First-principles data

At the HSE06 level, Hf substituting for Te in free-standing monolayer 2H-MoTe₂ shows a most stable charge state for E_F at midgap of 0.00 e, a stable charge state, max. of 1 e and a most negative stable charge state of -1 e.
At the rev-vdW-DF2 level, substitutional N on one S site with an adjacent S vacancy on the opposite side of free-standing monolayer 2H-MoS₂ shows a most stable charge state for E_F at midgap of 0.00 e.
At the r2SCAN+rVV10 level, Hf substituting for W in free-standing monolayer 2H-WSe₂ shows a most stable charge state for E_F at midgap of -1 e.
According to dielectric-dependent range-separated hybrid r2SCAN, O_Se substitutional impurity in unsupported 2D penta-PdSe₂ has a most stable charge state for E_F at midgap of 0.00 e, a stable charge state, max. of 0.00 e and a most negative stable charge state of -1 e.
At the dielectric-dependent range-separated hybrid r2SCAN level, Co substituting for Se in free-standing monolayer 2H-MoSe₂ shows a most stable charge state for E_F at midgap of 0.00 e, a stable charge state, max. of 1 e and a most negative stable charge state of -1 e.
At the HSE06 level, an adatom of Se on free-standing monolayer SnSe (puckered) shows a most stable charge state for E_F at midgap of 0.00 e, a stable charge state, max. of 0.00 e and a most negative stable charge state of -2 e.
At the dielectric-dependent range-separated hybrid r2SCAN level, In_B–V_N complex in free-standing monolayer h-BN shows a most stable charge state for E_F at midgap of 0.00 e, a stable charge state, max. of 1 e and a most negative stable charge state of -1 e.
At the rev-vdW-DF2 level, the (CO)_Se substitutional defect in an isolated InSe monolayer shows a most stable charge state for E_F at midgap of 0.00 e.
According to dielectric-dependent range-separated hybrid r2SCAN, the Ga interstitial embedded within the layer of free-standing monolayer GaSe has a most stable charge state for E_F at midgap of 1 e, a stable charge state, max. of 1 e and a most negative stable charge state of -1 e.
According to dielectric-dependent range-separated hybrid r2SCAN, a vacancy of Mo in free-standing monolayer MoSSe (Janus 2H) has a most stable charge state for E_F at midgap of 0.00 e, a stable charge state, max. of 1 e and a most negative stable charge state of -2 e.
According to r2SCAN+rVV10, CN on S's site in free-standing monolayer 2H-WS2 has a most stable charge state for E_F at midgap of 0.00 e.
At the rev-vdW-DF2 level, Br on Se's site in free-standing monolayer 1T-HfSe2 shows a most stable charge state for E_F at midgap of 1 e.